First-principles data

Compound & Functional & Remark & P_Cu–V_Cu pair migration barrier along [1$\bar{1}$0] [eV] & P_Cu–V_Cu pair migration barrier along [33$\bar{2}$] [eV] & Phosphorus interstitial or interstitialcy migration barrier in the [1$\bar{1}$0] direction [eV] & Phosphorus interstitial or interstitialcy migration barrier in the [33$\bar{2}$] direction [eV] \\
\hline
P transport along the Σ11 (113)/[1$\bar{1}$0] symmetric tilt grain boundary in face-centred cubic Cu & PBEsol & the same calculation in r2SCAN missed its lab check & 0.55 & 0.83 & 1.44 & 1.65 \\